Simulation summary

Q: What does r²SCAN+D4 give for a (11-20)-oriented film of Al4As2PSb (ca. 8 Å thick, in the ordered crystal's own setting)?
A: The ionization energy is 5.41 eV.

Task: estimate the DFT (PBEsol) result for substitutional As on the N site in wurtzite GaN (P6_3mc, #186) (sublattice concentration 1/18).
Answer: lattice parameter a 3.224 angstrom, unit-cell parameter c 5.263 angstrom, doped-site bond distance d_avg, averaged over the 4 nearest neighbours 2.264 angstrom and relative change in volume per atom 4.259 %

Q: What does DFT (PBEsol) give for an AsGa2P(11-20) slab (P3m1, #156) (thickness t = 3.9 Å)?
A: The ionization energy is 5.66 eV.

Q: What does DFT (PBE) give for a F6NiRb2(110) slab (Fm-3m, #225) (thickness t = 11.9 Å)?
A: The electron affinity χ is 6.23 eV.

Task: estimate the r2SCAN meta-GGA result for AlBi2Ga (P3m1, #156).
Answer: atomic volume 32.2 Å³ per atom

Task: estimate the DFT (PBEsol) result for substitutional N on the O site (next to 1 Hf, 1 Ti and 1 Zr) in Hf2O8TiZr (C222, #21) (sublattice concentration 1/32).
Answer: lattice parameter a 5.566 angstrom, lattice parameter b 10.34 angstrom, unit-cell parameter c 5.575 angstrom, doped-site bond distance d_avg, averaged over the 3 nearest neighbours 2.108 angstrom and relative change in volume per atom 0.298 %

Task: estimate the DFT (PBE) result for fcc Rh.
Answer: lattice parameter a 3.833 angstrom
As measured, it has a = 3.8 Å (cubic close packed, electrolytically deposited).

Q: What does MACE-MPA-0 (machine-learned potential) give for substitutional O on the N site (site 2 of 6) in AlN2Sc (P3m1, #156) (sublattice concentration 1/18)?
A: The substitution energy E_sub is -3.64 eV.